C (Fd-3m), In on C's site, charge 0, spin 1/2, about C3v symmetry, nucleus: C with 3 C at 1.49 to 1.51 Å and 1 In at 1.89 Å, 3.11 Å from the atom with the most spin, mean of 3 alike by hybrid DFT (HSE06) => ¹³C hyperfine A-tensor eigenvalue closest to zero -2.75 MHz, principal ¹³C hyperfine coupling constant of intermediate magnitude -3.07 MHz, ¹³C hyperfine tensor eigenvalue with the largest absolute value 13.4 MHz, part of the ¹³C hyperfine constant a_iso due to core-electron spin polarization -6.00 MHz
4H-silicon carbide (P63mc, no. 186), rhodium on the silicon site, 4H polytype, charge -2, spin 3/2, on the hexagonal site of Si, about C3v symmetry, nucleus: C with 4 Si at 1.87 to 1.91 Å, 4.79 Å from the atom with the most spin, mean of 3 alike by hybrid DFT (HSE06) => ¹³C hyperfine A-tensor eigenvalue closest to zero 2.92 MHz, principal ¹³C hyperfine coupling constant of intermediate magnitude 2.95 MHz, ¹³C hyperfine tensor eigenvalue with the largest absolute value 4.22 MHz, part of the ¹³C hyperfine constant a_iso due to core-electron spin polarization -0.24 MHz